DFT results

| formula | space group | functional | result |
|---|---|---|---|
| AlGe | P-1 | DFT (r2SCAN) | d_NN(Al–Ge) 2.49 Å |
| K4CuNi3F12 | Im-3m | r2SCAN+U | cell volume per atom 12.9 Å3/atom |
| LaZr8 | I4/mmm | DFT (r2SCAN) | Re(ε) at 633 nm -8.0; imaginary part of the relative permittivity at 633 nm 21 |
| AgCoRuF6 | P-31c | r2SCAN+U | magnetic moment per atom 0.00 μ_B/atom |
| LaBiO2Br2 | P4mm | r2SCAN + spin-orbit coupling | r2SCAN E_g w/ SOC 2.12 eV |
| C20H30Se | C2 | r2SCAN+rVV10 shifted to the HSE06 gap | n(589 nm) at 26° from c 1.66; refractive index n at 45° from [100] (λ = 589 nm) 1.69; index of refraction along b at a wavelength of 589 nm 1.81 |
| SrSc2Ni9 | R-3m | DFT (r2SCAN) | elastic tensor component C11 223 GPa; elastic tensor component C12 109 GPa; elastic tensor component C13 92.0 GPa; elastic tensor component C33 261 GPa; elastic tensor component C44 59.7 GPa; elastic tensor component C14 14.3 GPa |
| Mg4Au3Sn | R-3m | DFT (r2SCAN) | N(E_F) 0.28 per eV per atom |
| Rb2Cr2SnSe6 | C2/m | r2SCAN+rVV10 | ⟨q_Bader⟩(Rb) 0.80 e; ⟨q_Bader⟩(Cr) 1.29 e; ⟨q_Bader⟩(Sn) 1.39 e; ⟨q_Bader⟩(Se) -0.93 e |
| Bi6GaO12 | R-3 | DFT (r2SCAN) | DOS at E_F with SOC 0.54 per eV per atom |
| BaLaCuTeS2 | Cmcm | r2SCAN+rVV10 shifted to the HSE06 gap | computed onset energy in excess of the band gap E_g 0.67 eV; optical absorption edge at 10 μm⁻¹ (direct transitions only) 3.37 eV; optical absorption coefficient for vertical transitions at a wavelength of 589 nm 0.39 per μm; ideal solar conversion efficiency of a 0.5 micron thick PV cell without phonon-assisted absorption 12.9 % |
| V3PdAg | I4mm | DFT (r2SCAN) | elastic tensor component C11 178 GPa; elastic tensor component C12 120 GPa; elastic tensor component C13 120 GPa; elastic tensor component C33 166 GPa; elastic tensor component C44 77.9 GPa; elastic tensor component C66 58.9 GPa |
| Rb2RaCd2O4 | C2/m | r2SCAN + spin-orbit coupling | energy separation of the spin-split valence bands 0.00 meV; valence-band spin-splitting constant 0.00 eV Å; spin splitting Δ_CB 0.00 meV; spin-splitting coefficient α for conduction electrons 0.00 eV Å |
| Cs2Sc2Sb2O7 | P-3m1 | DFT (r2SCAN) | electron effective mass 0.92 m_e |
| Sr3SbP | Pnma | r2SCAN+rVV10 | mean atoms-in-molecules (AIM) basin volume for Sr 23.0 Å³; mean atoms-in-molecules (AIM) basin volume for Sb 66.8 Å³; mean atoms-in-molecules (AIM) basin volume for P 44.7 Å³ |
| CaScAlSiO6 | C2 | DFT (r2SCAN) | compression modulus 118 GPa |